Simulation summary

formula; symmetry; case; theory; remark; result
the reaction Al(CH3)3* → Al(CH3)2* + CH3* on Al/Rh-terminated RhAl(110) precovered with 3.0 PF3 per nm²; -; 1.01 nm² cell; RPBE//rev-vdW-DF2; -; "reverse activation barrier from the separately adsorbed products 0.76 eV; energy of the transition state relative to the gas-phase reactant 0.48 eV"
beta-N4Si3; P6_3/m; Si-site Al next to Si-site B, charge-state-specific ground-state geometry; HSE06 hybrid DFT; "its two charges lie on unlike sites or axes; not checked against measurements"; "transition level above valence band (0/-1) 1.04 eV; pressure coefficient of the transition level's height above the valence band (0/-1) -11 meV/GPa; pressure coefficient of the transition level's depth below the conduction band (0/-1) 25 meV/GPa"
bixbyite O3Sc2; -; interstitial N atom, most stable configuration on the diffusion path; DFT (PBEsol); "a rival form or path lies close; not checked against measurements"; "relaxation volume (charge +3, Fermi level at the valence band top) 12.9 Å³; relaxation volume (charge +3, Fermi level at the conduction band bottom) 15.8 Å³"
Rh; Fm-3m; iridium atoms randomly occupying rhodium lattice sites, N_defects/N_sites = 5.8/100; DFT (PBEsol); -; density of states at the Fermi level 1.2 states/(eV atom)
hydroxylated monoclinic HfO2(-111) with terminal and bridging OH densities of 2.3 and 2.3 nm⁻² respectively; -; band of the scissor of CH2 bonded to Al and C (2 modes per cell) at the reacting site after the step O-H* + AlEt3 → O-AlEt2* + C2H6, cell area 1.3 nm²; r2SCAN+rVV10; "such values missed their lab check in r2SCAN+rVV10; the product may have lower forms"; "harmonic wavenumber of the band's lowest mode 1430 cm-1; harmonic wavenumber of the band's highest mode 1435 cm-1"
C on the Si site near the interface of Si4O5N2 on Si(001); -; d_int = 3.5 Å (in Si, from interface #1); HSE06 hybrid DFT; "one site in one model; shallow levels aren't counted"; stable charge across the gap of Si 0.00 e
tetragonal O3PbTi; -; Ti-site Ni; HSE06 hybrid DFT; "less sure for a partly filled d or f shell; the host's gap is unsure; this method missed its lab check"; "transition level above valence band (-1/-2) 0.38 eV; transition level below conduction band (-1/-2) 2.74 eV"
monoclinic HfO2(010) sandwiched between Mo(110) electrodes with 5.6 additional O atoms/nm²; -; "O vacancy (1.7 Å into the monoclinic HfO2(010) from the electrode's outer plane; nearest its centre are Hf at 2.0 Å, Mo at 2.1 Å and Mo at 2.2 Å) in a stack"; PBEsol on r2SCAN geometries; "atoms' shifts narrowly missed their lab check; one small model of the interface"; "initial-state O 1s binding-energy shift caused by the defect (one atom 2.5 Å from the defect's centre) 0.17 eV; initial-state O 1s binding-energy shift caused by the defect (one atom 2.9 Å from the defect's centre) 0.02 eV; initial-state Mo 3d binding-energy shift caused by the defect (one atom 3.0 Å from the defect's centre) 0.07 eV; initial-state O 1s binding-energy shift caused by the defect (one atom 3.2 Å from the defect's centre) -0.01 eV; initial-state O 1s binding-energy shift caused by the defect (one atom 3.3 Å from the defect's centre) -0.07 eV; initial-state Mo 3d binding-energy shift caused by the defect (one atom 3.3 Å from the defect's centre) -0.04 eV"